First-principles data

Ru (space group P63/mmc), ordered alloy with Mg on 1 of 16 Ru sites, neutral Ru15Mg cell of symmetry P-6m2, in tension along [0001], other stresses relaxed by r²SCAN (remark: run without spin, though a magnetic state lies lower at the highest stress) => length of the most stretched Ru–Ru bond at 12.5% tensile strain 3.055 Å, length of the most stretched Ru–Ru bond at 15% tensile strain 3.143 Å, length of the most stretched Ru–Ru bond at 17.5% tensile strain 3.225 Å, length of the most stretched Ru–Ru bond at 20% tensile strain 3.307 Å